DFT results

Compound & Space group & Theory & Calculated minimum direct band gap [eV] & Calculated band gap in the presence of spin-orbit coupling [eV] \\
\hline
RbKNb2Te4 & P-3m1 & HSE06 & 1.04 & 0.90 \\